Formula; Symmetry; Theory; net spin moment μS from a spin-orbit calculation [μB per formula unit]
Mn2Ca3SbO9; P-1, no. 2; r2SCAN+U; 7.00
AuAg2Ba8N; P2/m, no. 10; r2SCAN meta-GGA; 0.62